Calculated properties

amorphous InGaZnO$_4$ cooled from the melt at 3 K/ps, Ga atom (neighbours O at 1.90, 1.91, 1.95 and 2.04 Å; H at 1.58 Å; nearest metal Ga at 2.81 Å; 1.58 Å from the defect) at interstitial H (charge -1; as H on metal; nearest metals Ga at 1.6 Å, Zn at 2.0 Å, Zn at 2.4 Å, Ga at 3.1 Å and Zn at 3.1 Å) by HSE06 on r2SCAN geometries (remark: such values missed their lab check; a learned potential made the glass; usually not the lowest form at this charge; the sign means little, as η is near 1) => ⁷¹Ga C_Q -27.9 MHz, EFG asymmetry parameter η 0.92